Q: What does DFT-r2SCAN give for H2PdRb (Cmcm)?
A: The unscreened Drude plasma energy is 2.91 eV, the minimum unscreened ħω_p over polarizations is 0.73 eV, the first (lowest) plasmon energy is 2.89 eV, the interband absorption edge is 1.84 eV, the transparency bandwidth above the plasmon resonance is 0.00 eV and the absorptance averaged over the solar spectrum in the opaque limit is 70 %.

Task: estimate the DFT-r2SCAN result for Ba2MgIn3Al4 (P-4m2).
Answer: unscreened Drude plasma energy 3.38 eV, minimum unscreened ħω_p over polarizations 1.53 eV, first (lowest) plasmon energy 11.15 eV, absorptance averaged over the solar spectrum in the opaque limit 41 %, visible light transmittance of a 10 nm film 16 % and energy width ΔE of the hyperbolic window 0.06 eV

Task: estimate the DFT-r2SCAN result for AuCaNiSi2 (I-4m2).
Answer: unscreened Drude plasma energy 5.12 eV, minimum unscreened ħω_p over polarizations 5.02 eV, first (lowest) plasmon energy 15.59 eV, −ε1/ε2 at 633 nm 0.16, absorptance averaged over the solar spectrum in the opaque limit 42 % and visible light transmittance of a 10 nm film 42 %

Q: What does DFT-r2SCAN give for Mg7Au2Ga (P3m1)?
A: The unscreened Drude plasma energy is 5.53 eV, the minimum unscreened ħω_p over polarizations is 4.94 eV, the first (lowest) plasmon energy is 10.38 eV, the −ε1/ε2 at 633 nm is 0.12, the absorptance averaged over the solar spectrum in the opaque limit is 28 % and the visible light transmittance of a 10 nm film is 18 %.

Task: estimate the DFT-r2SCAN result for Ce2HN2 (P-3m1).
Answer: unscreened Drude plasma energy 0.58 eV, minimum unscreened ħω_p over polarizations 0.41 eV, first (lowest) plasmon energy 12.87 eV, absorptance averaged over the solar spectrum in the opaque limit 72 %, visible light transmittance of a 10 nm film 51 % and energy width ΔE of the hyperbolic window 0.00 eV

Q: What does DFT-r2SCAN give for V4CoRh4 (I4/mmm)?
A: The unscreened Drude plasma energy is 3.16 eV, the minimum unscreened ħω_p over polarizations is 2.88 eV, the first (lowest) plasmon energy is 11.88 eV, the absorptance averaged over the solar spectrum in the opaque limit is 33 %, the visible light transmittance of a 10 nm film is 8 % and the energy width ΔE of the hyperbolic window is 0.00 eV.

Task: estimate the DFT-r2SCAN result for LaRh4Si4Y (P4/mmm).
Answer: unscreened Drude plasma energy 3.77 eV, minimum unscreened ħω_p over polarizations 3.45 eV, first (lowest) plasmon energy 16.07 eV, −ε1/ε2 at 633 nm 0.04, absorptance averaged over the solar spectrum in the opaque limit 44 % and visible light transmittance of a 10 nm film 33 %

Task: estimate the DFT-r2SCAN result for MoRuV (P4/nmm).
Answer: unscreened Drude plasma energy 4.89 eV, minimum unscreened ħω_p over polarizations 4.38 eV, first (lowest) plasmon energy 10.93 eV, −ε1/ε2 at 633 nm 0.14, absorptance averaged over the solar spectrum in the opaque limit 32 % and visible light transmittance of a 10 nm film 10 %

Q: What does DFT-r2SCAN give for Cu3Ge4Y2Zn (P-4m2)?
A: The unscreened Drude plasma energy is 4.36 eV, the minimum unscreened ħω_p over polarizations is 2.44 eV, the first (lowest) plasmon energy is 15.41 eV, the absorptance averaged over the solar spectrum in the opaque limit is 43 %, the visible light transmittance of a 10 nm film is 20 % and the energy width ΔE of the hyperbolic window is 0.00 eV.

Task: estimate the DFT-r2SCAN result for Cu12S13Sb4 tetrahedrite.
Answer: unscreened Drude plasma energy 0.96 eV, first (lowest) plasmon energy 19.04 eV, absorptance averaged over the solar spectrum in the opaque limit 70 %, visible light transmittance of a 10 nm film 48 % and ⟨ε2^inter⟩ (800–2500 nm) 3.6

Task: estimate the DFT-r2SCAN result for LaRuSi2 (P21/m).
Answer: unscreened Drude plasma energy 3.42 eV, minimum unscreened ħω_p over polarizations 2.71 eV, first (lowest) plasmon energy 15.81 eV, absorptance averaged over the solar spectrum in the opaque limit 52 %, visible light transmittance of a 10 nm film 29 % and energy width ΔE of the hyperbolic window 0.00 eV

Q: What does DFT-r2SCAN give for SrCuAu4Ga2 (R-3m)?
A: The unscreened Drude plasma energy is 5.83 eV, the minimum unscreened ħω_p over polarizations is 2.83 eV, the first (lowest) plasmon energy is 11.85 eV, the −ε1/ε2 at 633 nm is 0.56, the absorptance averaged over the solar spectrum in the opaque limit is 30 % and the visible light transmittance of a 10 nm film is 27 %.

Q: What does DFT-r2SCAN give for Ni5Sb (Cmmm)?
A: The unscreened Drude plasma energy is 4.12 eV, the minimum unscreened ħω_p over polarizations is 3.79 eV, the first (lowest) plasmon energy is 17.07 eV, the −ε1/ε2 at 633 nm is 0.43, the absorptance averaged over the solar spectrum in the opaque limit is 35 % and the visible light transmittance of a 10 nm film is 24 %.

Task: estimate the DFT-r2SCAN result for CaCu4Si4Y (P4/mmm).
Answer: unscreened Drude plasma energy 5.00 eV, minimum unscreened ħω_p over polarizations 4.76 eV, first (lowest) plasmon energy 16.39 eV, absorptance averaged over the solar spectrum in the opaque limit 45 %, visible light transmittance of a 10 nm film 31 % and energy width ΔE of the hyperbolic window 0.00 eV

Task: estimate the DFT-r2SCAN result for Mg6Cu16Si7-type Ge7Nb6Ni16.
Answer: unscreened Drude plasma energy 1.80 eV, first (lowest) plasmon energy 19.61 eV, −ε1/ε2 at 633 nm 0.03, absorptance averaged over the solar spectrum in the opaque limit 41 %, visible light transmittance of a 10 nm film 19 % and ⟨ε2^inter⟩ (800–2500 nm) 45

Task: estimate the DFT-r2SCAN result for Y2PdSn (P21/m).
Answer: unscreened Drude plasma energy 1.88 eV, minimum unscreened ħω_p over polarizations 1.06 eV, first (lowest) plasmon energy 12.91 eV, −ε1/ε2 at 633 nm 0.13, absorptance averaged over the solar spectrum in the opaque limit 48 % and visible light transmittance of a 10 nm film 33 %